First-principles data

PbMgO₃ (R3c) / hybrid DFT (HSE06) / calculated energy gap: 2.07 eV
Ba₃Mn₃Hg₂As₃ (P4/nmm) / DFT (r2SCAN) / shear elastic modulus: 21 GPa / modulus of elasticity: 53 GPa
Gd₃Nb₄O₃ (Pm) / DFT (r2SCAN) (remark: the magnetic order is undecided) / net magnetic moment μ: 0.38 μ_B/atom
Sc₅Ge₂ (Ibam) / DFT (r2SCAN) / crystal density: 4.22 g/cc / energy relative to competing phases: 127 meV per atom / cohesive energy: 4.56 eV/atom / density of states at the Fermi level: 0.75 per eV per atom
CrNb5WO4 (P4/mmm) / DFT (r2SCAN) / cell volume per atom: 13.2 A^3/atom
Sc2SnO4 (Pca21) / r²SCAN+rVV10 / formation energy per atom: -3.14 eV/atom
NiScSe (P4/nmm) / r²SCAN+rVV10 / formation energy per atom: -0.93 eV/atom
FeIn₄Si₅ (Pmm2) / DFT (r2SCAN) / formation energy per atom: -0.01 eV/atom
Co₆Si₂B (P6̄2m) / DFT (r2SCAN) / largest site-resolved magnetic moment: 1.48 μB / magnetic polarization J: 0.00 T / modulus of the electron spin polarization P(E_F): 0.00 % / energy of the lowest non-ferromagnetic order relative to the ferromagnetic state: -8 meV per magnetic atom
LaYIrO5 (C2/m) / hybrid DFT (HSE06) / calculated smallest direct band-gap energy E_g,dir: 1.55 eV / crystal density: 7.31 g/cc
InAlTe₂ (R3m) / r²SCAN+rVV10 / formation energy per atom: -0.43 eV/atom
Hg2Se (C2/c) / r²SCAN+rVV10 / net magnetic moment μ: 0.00 μ_B/atom